Co$_3$Ni (111) surface [Pm$\bar{3}$m] by r2SCAN meta-GGA => surface energy 2.31 J m-2
BeAl$_2$SnN$_4$ (111) surface [I$\bar{4}$2m] by r2SCAN meta-GGA (remark: may be polar) => surface energy 2.51 J m-2